Simulation summary

Crystal	Case	Functional	Remark	Final-state energy on the reaction path, measured from the unreacted neutral site and isolated HF [eV]
regular Hf-O bond near the o-Hf0.5Zr0.5O2(100)/a-SiO2 interface	0.2 Å into the orthorhombic Hf0.5Zr0.5O2 from interface 1, total charge 0, reaction: among the atoms of Hf-O + HF, a step that breaks Zr-O, Hf-O, Hf-O, Hf-O, Si-O and F-H and forms Zr-O, Hf-O, Hf-O, Si-F and O-H	HISS	one path at one site in one model; an end point may not be fully relaxed; the path dips below its end; not checked against measurements	-0.27